DFT results

According to r2SCAN meta-GGA, a neutral S-on-Se antisite (site 1 of 3) in Nb2SSe3 (P-6m2) (36-atom cell) (remark: doubtful) has a mean density of states in a window of roughly ±0.4 eV centred on EF of 0.692 states/eV per atom.
At the GGA-PBEsol level, the (010) surface plane of monoclinic Cu₂PdSn intermetallic (No. 11) (thickness t = 4.4 Å) shows a surface energy γ of 1.1 J/m2.
According to MACE-MPA-0 (machine-learned potential), the (010) surface of SbPO4 (P21/m) (14.6 Å film) (remark: doubtful) has a surface energy γ of 0.1 J/m2.
At the GGA-PBE level, Al3GaPN3 (P63mc) shows a volume per atom of 13 Å³/atom.
At the GGA-PBEsol level, a neutral Pd vacancy in tetragonal palladium silicide (Pd₂Si) (No. 139) (Si-rich chemical potentials, 24 atoms per supercell, biaxial ε∥ = +1.5% in (001)) shows a ΔEf of 1.1 eV.
At the GGA-PBE level, neutral N in an interstitial position in face-centered cubic aluminum (vs. pure elements, 27 atoms/cell) shows a ΔEf of -0.8 eV.
At the GGA-PBE level, fcc cobalt shows a magnetization M of 1.6 Bohr magnetons per atom. Experiment gives Co (Fm-3m) a saturation moment per atom of 1.74 μB (fcc, saturation magnetization).
At the DFT-LDA level, the (010) surface plane of monoclinic SnGeSb₂Te₅ (No. 8) (thickness t = 6.2 Å) shows an E_vac − E_CBM of 3.9 eV.